First-principles data

Within r2SCAN meta-GGA, PbAu$_{2}$Y$_{2}$ (space group No. 136) is found to have an electric field gradient V$_{zz}$ at Au of 11.0 ×10²¹ V/m², a gold electric field gradient (EFG) asymmetry parameter of 0.79, a magnitude of the Au quadrupole coupling constant of 146 MHz and a highest ν$_{NQR}$(Au) of 79.9 MHz. PdIr$_{2}$Co (space group No. 166) was studied in r2SCAN meta-GGA, where its electric field gradient V$_{zz}$ at Ir equals 4.11 ×10²¹ V/m² and its iridium electric field gradient (EFG) asymmetry parameter equals 0.00. Within r2SCAN meta-GGA, IrUGe$_{2}$ (space group No. 71) is found to have an electric field gradient V$_{zz}$ at Ir of -10.9 ×10²¹ V/m², an iridium electric field gradient (EFG) asymmetry parameter of 0.87, a magnitude of the Ir quadrupole coupling constant of 216 MHz and a highest ν$_{NQR}$(Ir) of 121 MHz. Within r2SCAN meta-GGA, AuNiCa$_{2}$N (space group No. 123) is found to have an electric field gradient V$_{zz}$ at Au of -10.5 ×10²¹ V/m², a gold electric field gradient (EFG) asymmetry parameter of 0.00, a magnitude of the Au quadrupole coupling constant of 139 MHz and a highest ν$_{NQR}$(Au) of 69.5 MHz. HgAg$_{2}$Na$_{2}$Cl$_{6}$ (space group No. 12) was studied in r2SCAN+rVV10, where its electric field gradient V$_{zz}$ at Hg equals -12.9 ×10²¹ V/m², its mercury electric field gradient (EFG) asymmetry parameter equals 0.15, its magnitude of the Hg quadrupole coupling constant equals 121 MHz and its highest ν$_{NQR}$(Hg) equals 60.6 MHz. Within r2SCAN meta-GGA, AuSbS (space group No. 198) is found to have an electric field gradient V$_{zz}$ at Au of -1.62 ×10²¹ V/m², a gold electric field gradient (EFG) asymmetry parameter of 0.00, a magnitude of the Au quadrupole coupling constant of 21.5 MHz and a highest ν$_{NQR}$(Au) of 10.7 MHz. Within r2SCAN meta-GGA, GaIrNi$_{2}$ (space group No. 123) is found to have an electric field gradient V$_{zz}$ at Ir of -18.5 ×10²¹ V/m² and an iridium electric field gradient (EFG) asymmetry parameter of 0.00. Within r2SCAN meta-GGA, AlZn$_{2}$PtLa (space group No. 44) is found to have an electric field gradient V$_{zz}$ at Pt of -9.04 ×10²¹ V/m² and a platinum electric field gradient (EFG) asymmetry parameter of 0.79. Within r2SCAN+rVV10, OsC4O4Cl2 (space group C2/c) is found to have an electric field gradient V$_{zz}$ at Os of -15.9 ×10²¹ V/m², an osmium electric field gradient (EFG) asymmetry parameter of 0.20, a magnitude of the Os quadrupole coupling constant of 330 MHz and a highest ν$_{NQR}$(Os) of 166 MHz. In$_{2}$AuTi$_{3}$ (space group No. 123) was studied in r2SCAN meta-GGA, where its electric field gradient V$_{zz}$ at Au equals -24.7 ×10²¹ V/m², its gold electric field gradient (EFG) asymmetry parameter equals 0.00, its magnitude of the Au quadrupole coupling constant equals 327 MHz and its highest ν$_{NQR}$(Au) equals 163 MHz. AuCuO$_{2}$ (space group No. 12) was studied in r2SCAN meta-GGA, where its electric field gradient V$_{zz}$ at Au equals -27.5 ×10²¹ V/m² and its gold electric field gradient (EFG) asymmetry parameter equals 0.35. Within r2SCAN meta-GGA, MoRuRhPt (space group Pmmm) is found to have an electric field gradient V$_{zz}$ at Mo of 0.61 ×10²¹ V/m², a molybdenum electric field gradient (EFG) asymmetry parameter of 0.31, a magnitude of the Mo quadrupole coupling constant of 0.325 MHz, a highest ν$_{NQR}$(Mo) of 0.096 MHz, an electric field gradient V$_{zz}$ at Ru of -1.37 ×10²¹ V/m² and a ruthenium electric field gradient (EFG) asymmetry parameter of 0.37. Within r2SCAN+rVV10, AuK$_{3}$Rb$_{2}$P$_{2}$ (space group No. 194) is found to have an electric field gradient V$_{zz}$ at Au of -63.1 ×10²¹ V/m² and a gold electric field gradient (EFG) asymmetry parameter of 0.00. Within r2SCAN+U, MgNiAu2O6 (space group C2/c) is found to have an electric field gradient V$_{zz}$ at Au of 5.08 ×10²¹ V/m², a gold electric field gradient (EFG) asymmetry parameter of 0.85, a magnitude of the Au quadrupole coupling constant of 67.2 MHz and a highest ν$_{NQR}$(Au) of 37.4 MHz. BaAu4Ge2 (space group C2/m) was studied in r2SCAN meta-GGA, where its electric field gradient V$_{zz}$ at Ba equals -3.72 ×10²¹ V/m², its electric field gradient V$_{zz}$ at Au equals -22.6 ×10²¹ V/m² and its gold electric field gradient (EFG) asymmetry parameter equals 0.44. Within r2SCAN meta-GGA, Ir$_{3}$NiSc$_{2}$ (space group No. 166) is found to have an electric field gradient V$_{zz}$ at Ir of -24.8 ×10²¹ V/m², an iridium electric field gradient (EFG) asymmetry parameter of 0.57, a magnitude of the Ir quadrupole coupling constant of 490 MHz and a highest ν$_{NQR}$(Ir) of 258 MHz. Within r2SCAN meta-GGA, Pt$_{6}$PdMo (space group No. 123) is found to have an electric field gradient V$_{zz}$ at Pd of -0.71 ×10²¹ V/m². Within r2SCAN meta-GGA, AlGa$_{2}$Pt (space group No. 63) is found to have an electric field gradient V$_{zz}$ at Pt of 13.1 ×10²¹ V/m² and a platinum electric field gradient (EFG) asymmetry parameter of 0.33. Within r2SCAN meta-GGA, Sn$_{2}$PtPd$_{9}$ (space group No. 123) is found to have an electric field gradient V$_{zz}$ at Pt of -5.87 ×10²¹ V/m² and a platinum electric field gradient (EFG) asymmetry parameter of 0.00. Within r2SCAN meta-GGA, ZnIr$_{4}$ (space group No. 87) is found to have an electric field gradient V$_{zz}$ at Ir of 7.37 ×10²¹ V/m², an iridium electric field gradient (EFG) asymmetry parameter of 0.75, a magnitude of the Ir quadrupole coupling constant of 145 MHz and a highest ν$_{NQR}$(Ir) of 79.2 MHz. Within r2SCAN meta-GGA, Mg4Pd5Pt4 (space group I4/m) is found to have an electric field gradient V$_{zz}$ at Pt of 6.71 ×10²¹ V/m² and a platinum electric field gradient (EFG) asymmetry parameter of 0.01. Au$_{6}$Ti$_{2}$Zr (space group No. 12) was studied in r2SCAN meta-GGA, where its electric field gradient V$_{zz}$ at Ti equals 1.58 ×10²¹ V/m². BiAu$_{2}$Sr$_{2}$P (space group No. 187) was studied in r2SCAN+rVV10, where its electric field gradient V$_{zz}$ at Sr equals 0.45 ×10²¹ V/m², its strontium electric field gradient (EFG) asymmetry parameter equals 0.00, its magnitude of the Sr quadrupole coupling constant equals 3.30 MHz, its highest ν$_{NQR}$(Sr) equals 0.550 MHz, its electric field gradient V$_{zz}$ at Bi equals -36.6 ×10²¹ V/m² and its bismuth electric field gradient (EFG) asymmetry parameter equals 0.00. CuPt$_{2}$Sc (space group No. 123) was studied in r2SCAN meta-GGA, where its electric field gradient V$_{zz}$ at Pt equals 20.2 ×10²¹ V/m² and its platinum electric field gradient (EFG) asymmetry parameter equals 0.63. AuPt$_{4}$Sr$_{2}$Sb$_{3}$ (space group No. 115) was studied in r2SCAN meta-GGA, where its electric field gradient V$_{zz}$ at Au equals 9.38 ×10²¹ V/m² and its gold electric field gradient (EFG) asymmetry parameter equals 0.00. Within r2SCAN meta-GGA, AuRhGe$_{2}$ (space group No. 166) is found to have an electric field gradient V$_{zz}$ at Rh of -0.12 ×10²¹ V/m², an electric field gradient V$_{zz}$ at Au of -30.3 ×10²¹ V/m², a gold electric field gradient (EFG) asymmetry parameter of 0.00, a magnitude of the Au quadrupole coupling constant of 400 MHz and a highest ν$_{NQR}$(Au) of 200 MHz. Within r2SCAN+U, BaFe$_{2}$IrO$_{8}$ (space group No. 12) is found to have an electric field gradient V$_{zz}$ at Ir of -10.8 ×10²¹ V/m², an iridium electric field gradient (EFG) asymmetry parameter of 0.78, a magnitude of the Ir quadrupole coupling constant of 213 MHz and a highest ν$_{NQR}$(Ir) of 117 MHz. IrAg$_{3}$Br$_{7}$ (space group No. 8) was studied in r2SCAN+rVV10, where its electric field gradient V$_{zz}$ at Ir equals 8.42 ×10²¹ V/m², its iridium electric field gradient (EFG) asymmetry parameter equals 0.04, its magnitude of the Ir quadrupole coupling constant equals 166 MHz and its highest ν$_{NQR}$(Ir) equals 83.1 MHz. Within r2SCAN meta-GGA, AuRh$_{4}$La$_{2}$Sb$_{3}$ (space group No. 115) is found to have an electric field gradient V$_{zz}$ at Au of 6.59 ×10²¹ V/m² and a gold electric field gradient (EFG) asymmetry parameter of 0.00. Within r2SCAN meta-GGA, Au$_{3}$Pd$_{4}$Ni (space group No. 139) is found to have an electric field gradient V$_{zz}$ at Ni of 2.03 ×10²¹ V/m², a nickel electric field gradient (EFG) asymmetry parameter of 0.18, a magnitude of the Ni quadrupole coupling constant of 7.95 MHz, a highest ν$_{NQR}$(Ni) of 4.00 MHz, an electric field gradient V$_{zz}$ at Pd of 2.34 ×10²¹ V/m² and a palladium electric field gradient (EFG) asymmetry parameter of 0.59. Ni8PtB2 (space group C2/m) was studied in r2SCAN meta-GGA, where its electric field gradient V$_{zz}$ at Pt equals -3.22 ×10²¹ V/m² and its platinum electric field gradient (EFG) asymmetry parameter equals 0.88. Within r2SCAN meta-GGA, InAu$_{2}$Ba$_{4}$ (space group No. 65) is found to have an electric field gradient V$_{zz}$ at Au of 3.71 ×10²¹ V/m², a gold electric field gradient (EFG) asymmetry parameter of 0.75, a magnitude of the Au quadrupole coupling constant of 49.0 MHz and a highest ν$_{NQR}$(Au) of 26.7 MHz.